Computed values

Within PBE+D3(BJ), a two-dimensional structure of BiSb₃Te₆ (Cm) (1L nanosheet) is found to have an ionization energy of 5.01 eV.
Within DFT-PBEsol, the (010) surface plane of MgSc₂GeO₆ (P2₁/c) (film thickness 8.0 Å) is found to have an ionization energy of 6.33 eV.